formula & system & functional & remark & result \\
\hline
AlN (aluminum nitride) & Ti-Zn pair (Ti_Al–Zn_Al), charge +1, spin 1/2, about Cs symmetry, nucleus: N with 4 Al at 1.89 to 1.90 Å, 2.93 Å from the atom with the most spin, mean of 2 alike & HSE06 & - & ¹⁴N principal hyperfine coupling constant (smallest in magnitude) -0.04 MHz; ¹⁴N principal hyperfine coupling constant (middle by magnitude) -0.07 MHz; ¹⁴N hyperfine A-tensor eigenvalue with the largest absolute value 7.43 MHz; core-polarization correction to the ¹⁴N Fermi-contact hyperfine coupling -2.38 MHz \\
bilayer of H-MoSTe (S-Mo-Te from the bottom) on H-MoSTe (Te-Mo-S from the bottom) in AbA BcB stacking & sites lettered from the bottom, anions in capitals & rev-vdW-DF2 & not checked against measurements & change in electrostatic potential from the bottom vacuum to the top vacuum -90.7 mV; interlayer shear frequency ωS in the rigid-layer model 18.5 1/cm; interlayer breathing frequency ωLB in the rigid-layer model 31.9 1/cm; EVB(K) − E_(VB−1)(K) 90 meV; V_top − V_bottom (mean electrostatic potential at each layer's atoms) -89.2 mV \\
Cl-terminated Ge(001)-(2×1) & reaction SiH2(g) + Cl* → SiH2Cl* (insertion in a surface bond) at a surface Sn atom next to Ge, 2.56 nm² cell & ωB97M-V//r2SCAN+rVV10 & not checked against measurements; a structure isn't fully relaxed & E_ads before reaction (negative = bound) -1.54 eV; reaction energy relative to the separated reactants -3.07 eV \\
reaction Ti(N(CH3)2)2Cl2* → Ti(N(CH3)2)Cl2* + N(CH3)2* on Al-terminated γ-TiAl(110) precovered with 5.8 C2H5 per nm² & 1.37 nm² cell & harmonic transition-state theory on r2SCAN+rVV10//rev-vdW-DF2 & the same calculation in rev-vdW-DF2 missed its lab check on clean surfaces' barriers; the surface itself rearranges; the energy of spin polarization is rev-vdW-DF2's; the layer rearranges into a higher form than its reference, and a lower one may exist; may include a further rebuilding of the surface; only an estimate, as no saddle converged; the slab's lower magnetic state isn't used; may be too fast, as any rise to the separated fragments isn't counted & lg(k_fwd/s⁻¹) at 200 °C -23.5; lg(k_fwd/s⁻¹) at 300 °C -17.5; lg(k_fwd/s⁻¹) at 400 °C -13.3; base-10 logarithm of the reaction probability per incident gas molecule at 300 °C, if not blocked by the layer -30.3 \\
CH2OH adsorbed on the Ru(0001) surface with 2.5 preadsorbed acetylacetonate ligands per nm² & 1.59 nm² cell, acac: acetylacetonate & rev-vdW-DF2 & - & total net Bader charge summed over the adsorbate atoms -0.24 e; Δφ on adsorption -0.14 eV; ω_max of the adsorbate (harmonic) 2934 1/cm \\
near-interface V_Ge in a SiO2/Si0.5Ge0.5(001) stack (Si0.5Ge0.5 strained to the Si lattice) & 6.4 Å into the Si0.5Ge0.5 from interface 1, at a site bonded to 2 Ge + 2 Si & HISS & one site in one model; one charge is only metastable; the defect moves or rebonds away from this site; the same calculation in HSE06 missed its lab check & ε(-3/-4) − E_VBM, Si0.5Ge0.5 1.55 eV \\
aqueous [Ce(C6H5O7)(H2O)5]⁺ ion & dodecahedral, singlet, ligand bound by 1 alcohol O and 2 carboxyl O, protonated at carboxyl O; ligand, in any protonation state: citrate & B3LYP-D4/C-PCM with 12 explicit outer waters & - & average of the Ce–O(alcohol) bond lengths 2.116 Å; average distance from cerium to the coordinated carboxyl oxygen 2.376 Å; mean Ce–O(water) bond distance 2.484 Å; number of H-bonds donated to outer-shell waters 9; number of hydrogen bonds accepted from outer-sphere water molecules 5 \\
GaN (gallium nitride) & As-Mn pair (As_N–Mn_Ga), charge -1, spin 5/2, about C3v symmetry, nucleus: Ga with 3 N at 1.94 to 1.95 Å and 1 As at 2.25 Å, 3.84 Å from the atom with the most spin, mean of 3 alike & HSE06 & the isotropic part lacks core polarization & ⁶⁹Ga principal hyperfine coupling constant (smallest in magnitude) 8.61 MHz; gallium-69 hyperfine parameter along the principal axis of second-strongest coupling 9.22 MHz; largest-magnitude principal value of the ⁶⁹Ga hyperfine tensor 11.2 MHz \\
reconstructed C54 TiSi2(001) slab with 0.6 N per nm² adsorbed & 1.57 nm² cell & rev-vdW-DF2//r2SCAN+rVV10 & a rebuilt layer, which a real surface needn't reach & work function Φ 4.62 eV; work-function difference, modified minus unmodified surface 0.03 eV \\
α-cristobalite SiO2(101) with 4.9 single silanols per nm² & band of the Si-O stretch of OH bonded to Si (mixed with the motion of the slab's own bonds; 4 modes per cell) at the reacting site after the step O-H* + SiMe3Cl → O-SiMe2Cl* + CH4, 1.6 nm² cell & r2SCAN+rVV10 & the product may have lower forms & avg. bond length (stretching bonds) 1.621 Å; Cartesian spring constant between the bonded atoms along the internuclear axis 27.8 eV/Å²; proportion of the band due to the named motion 67 % \\
a Ge vacancy near the interface of SiO2 on Si0.75Ge0.25(110) strained to Si & 4.8 Å into the Si0.75Ge0.25 from interface 1, at a site bonded to 1 Ge + 3 Si & r²SCAN & one site in one model; the carrier is trapped on other atoms nearby; the same calculation in HSE06 missed its lab check & ε(-1/-2) − E_VBM, Si0.75Ge0.25 0.40 eV \\
amorphous GeSe2 & reaction Se-Se + CH3OH → Se-OCH3 + H-Se of one molecule with one Se-Se bond, at one 2.36 Å bond picked for a low transition state, with the attacked Se bonded to 1 Ge and 1 Se, and the leaving Se to 1 Se and 1 Ge at an angle of 101° to the bond, with the molecule beside it, before it reacts & r2SCAN+rVV10 & a learned potential made the glass & Se(attacked)–Se(leaving) distance 2.36 Å; distance from the molecule-derived O to the attacked Se site 4.62 Å; r(O_mol···H_transferred) 0.97 Å; Se···H distance (leaving atom to transferred atom) 5.99 Å \\
Si (silicon) & Bi-Te pair (Bi_Si–Te_Si), charge 0, spin 1/2, about C3v symmetry, nucleus: Si with 4 Si at 2.36 Å, 4.48 Å from the atom with the most spin, mean of 3 alike, the higher in isotropic coupling's size of 2 such & r2SCAN on HSE06 geometries & probably depends on the cell's size & N↑ − N↓ in the atom's Voronoi cell 0.002 electrons \\
the reaction Al(N(CH3)2)2* → Al(N(CH3)2)* + N(CH3)2* on Al-terminated NiAl(100) & - & r2SCAN+rVV10//rev-vdW-DF2 & the same calculation in rev-vdW-DF2 missed its lab check & forward activation barrier from the adsorbed reactant 0.98 eV \\
H3PO4-aided breaking of the Si-Si bond by H2O under aqueous conditions in silicon modeled as the cluster SiH(SiH3)F-SiH3 & 3 further explicit waters, etchant at 1 mol/L, an alternative to the lowest path found, associative path & r2SCAN-D4/SMD//B3LYP-D4 & this method missed its lab check & overall free-energy barrier ΔG‡ (25 °C, largest climb from the reactants or any earlier minimum) 101.7 kJ mol⁻¹ \\
pristine Pt(111) & Cl atom (in Cl4W; bonded to W, and to Pt of the surface) of the adsorbed product of the step WCl5 → WCl4* + Cl*, coverage 0.94 per nm² & PBEsol ΔSCF on r2SCAN+rVV10 geometries & not checked against measurements; the program warned about the relaxation's electronic state; the product may have lower forms & ΔBE(Cl 2p3/2) vs. Cl bonded to H in HCl(g) (adsorbate-free surface work function Φ added) -3.62 eV \\